Calculated properties

## Zn2SSe (P-4m2), +2.4% biaxial strain in the (110) plane
revPBE+D3 results
remark: without LO-TO splitting
ω$_{max}$(Γ): 302 cm⁻¹

## tetragonal ordered CdS$_{0.5}$Te$_{0.5}$ (P$\bar{4}$m2, No. 115)
PET-OMat-S (machine-learned potential) results
remark: without LO-TO splitting
ω$_{max}$(Γ): 221 cm⁻¹